With r2SCAN+rVV10, we obtain for the (100) surface of Rh3Te2 in Cmcm a surface energy γ of 1.09 J m⁻². With r2SCAN+rVV10, we obtain for the (101) surface of BaMn2O4 in Pbcm a surface energy γ of 0.94 J m⁻². With r²SCAN, we obtain for the (10-1) surface of Ba2ZnO3 in C2/c a surface energy γ of 0.62 J m⁻². Calculations on SrAcRh(201) in Pnma with r²SCAN yield a surface energy γ of 0.53 J m⁻². With r2SCAN+rVV10, we obtain for cerium diantimonide(001) in Cmce a surface energy γ of 0.90 J m⁻². With r2SCAN+rVV10, we obtain for the (10-14) face of (CS2)(S12) in R-3m a surface energy γ of 0.13 J m⁻². With r2SCAN+rVV10, we obtain for HgSn3SbP(20-1) in P21/m a surface energy γ of 0.45 J m⁻². Calculations on Ra5Rh14B10(117) in Fmmm with r²SCAN yield a surface energy γ of 0.77 J m⁻². With r²SCAN, we obtain for the (110) surface of Ge4Se3S in Pmn21 a surface energy γ of 0.15 J m⁻². With r²SCAN, we obtain for Sc2Al(10-12) in P63/mmc a surface energy γ of 1.43 J m⁻². With r2SCAN+rVV10, we obtain for stillwellite-type BaBAsO5(01-12) a surface energy γ of 0.84 J m⁻². Calculations on B20 chromium monosilicide(201) with r²SCAN yield a surface energy γ of 1.89 J m⁻². With r²SCAN, we obtain for the (100) surface of SrCu2O2 in I41/amd (remark: may be polar) a surface energy γ of 0.95 J m⁻². Calculations on La6Rh3Au(122) in Amm2 with r²SCAN yield a surface energy γ of 0.76 J m⁻². Calculations on ordered V5Ge1.5Si1.5(113) in Fmm2 with r²SCAN yield a surface energy γ of 2.12 J m⁻². Calculations on the (001) surface of MgGa2S4 in Imma with r²SCAN yield a surface energy γ of 0.24 J m⁻². Calculations on the (100) surface of Pb8Zr4Ti3GeO24 in I4mm with r²SCAN yield a surface energy γ of 0.83 J m⁻². Calculations on the (001) surface of CaRh2P2 in I4/mmm with r²SCAN yield a surface energy γ of 0.99 J m⁻². Calculations on La2Pd5Cu5(001) in Pmmm with r²SCAN yield a surface energy γ of 1.46 J m⁻². With LDA, we obtain for InHf4N3(10-10) in P63/mmc a surface energy γ of 2.16 J m⁻². Calculations on the (111) surface of MnNi4Al3 in Im-3m with r²SCAN yield a surface energy γ of 2.14 J m⁻². Calculations on the (010) surface of Ag8Sn3RuTe4S8 in Fmm2 with r2SCAN+rVV10 yield a surface energy γ of 0.40 J m⁻². Calculations on B2 CoGa(221) in Pm-3m with r²SCAN yield a surface energy γ of 1.84 J m⁻². Calculations on LiBaN(001) in P42/mmc with r²SCAN yield a surface energy γ of 0.58 J m⁻². With r²SCAN, we obtain for L10 PtCd(201) a surface energy γ of 1.31 J m⁻². With r²SCAN, we obtain for MgCo(111) in Fd-3m a surface energy γ of 1.15 J m⁻². Calculations on Ca8Ti7GeO24(102) in I4/m with r²SCAN yield a surface energy γ of 1.64 J m⁻². With r²SCAN, we obtain for orthorhombic La2TiO5(110) a surface energy γ of 0.79 J m⁻². Calculations on the (11-20) surface of Ti3NbAl2 in P-3m1 with r²SCAN yield a surface energy γ of 2.07 J m⁻². Calculations on ordered Cd0.75Zn0.25S(110) in P-43m with r²SCAN yield a surface energy γ of 0.48 J m⁻². Calculations on the (210) surface of Y2Zr3Si4 in P41212 with r2SCAN+rVV10 yield a surface energy γ of 2.03 J m⁻². With r²SCAN, we obtain for Sr2PdGe3(010) in Fmmm a surface energy γ of 1.03 J m⁻².